First-principles data

reaction Ir(EtCp)(CO)2* → Ir(EtCp)(CO)* + CO* on Ir(111) precovered with 7.4 O per nm², supercell area of 1.61 nm² by rev-vdW-DF2 (remark: the saddle has no imaginary mode on a rigid slab) → iridium-carbon distance in the activated complex (bond being broken) 3.18 angstrom, q_ads(TS), net Bader charge 0.10 e, E_ZPE(TS) − E_ZPE(IS) 0.00 eV